First-principles data

## (CH3)2NNH2* dissociation to CH3N(CH2)NH2* + H* on Cl/Mo(110) with 8.0 Cl atoms/nm², 1.12 nm² cell
harmonic transition-state theory on rev-vdW-DF2 results
remark: this method missed its lab check on clean surfaces' barriers; the barrier may be too high, as the path starts above the reactants' lowest state; may be too fast, as any rise to the separated fragments isn't counted
log10 of the reaction probability per collision from the gas (300 °C, if the layer doesn't block it): -10.6

## reaction Rh(cod)(Cp)* → Rh(cod)* + (Cp)* on Rh(211) precovered with 1.1 (Cp) per nm², 1.78 nm² cell, cod: 1,5-cyclooctadiene
harmonic transition-state theory on r2SCAN+rVV10//rev-vdW-DF2 results
remark: the same calculation in rev-vdW-DF2 missed its lab check on clean surfaces' barriers; the slab's lower magnetic state isn't used; may be too fast, as any rise to the separated fragments isn't counted
log10 of the reaction probability per collision from the gas (300 °C, if the layer doesn't block it): 0.0

## the reaction Ru(C6H6)(chd)* → Ru(cyclo[CCHCHCHCHCH])(chd)* + H* on Ru(10-15) precovered with 5.9 CO per nm², 1.69 nm² cell, chd: 1,3-cyclohexadiene
harmonic transition-state theory on optB88-vdW//rev-vdW-DF2 results
remark: the same calculation in rev-vdW-DF2 missed its lab check on clean surfaces' barriers; any barrier to entering the layer is left out; may be too fast, as any rise to the separated fragments isn't counted
log10 of the reaction probability per collision from the gas (300 °C, if the layer doesn't block it): 0.0

## IrCl3* dissociation to IrCl2* + Cl* on Zn/Ir(111) with 15.5 Zn atoms/nm², 1.03 nm² cell
harmonic transition-state theory on RPBE//rev-vdW-DF2 results
remark: may be too fast, as any rise to the separated fragments isn't counted
log10 of the reaction probability per collision from the gas (300 °C): 0.0

## H loss from adsorbed SiH3N(CH3)2 to give SiH2N(CH3)2* and H* on the Co/Si termination of CoSi(100) after preadsorption of 3.4 N(CH3)2/nm², 1.17 nm² cell
harmonic transition-state theory on RPBE//rev-vdW-DF2 results
remark: the layer rearranges into a higher form than its reference, and a lower one may exist; may be too fast, as any rise to the separated fragments isn't counted
log10 of the reaction probability per collision from the gas (300 °C, if the layer doesn't block it): -13.9